First-principles data

[r2SCAN meta-GGA] tetragonal Co2 Pt2 V1 [I4/mmm] (remark: the magnetic order is undecided): total magnetic moment per atom = 0.00 μ_B/atom
[r2SCAN meta-GGA] iridium: total magnetic moment per atom = 0.00 μ_B/atom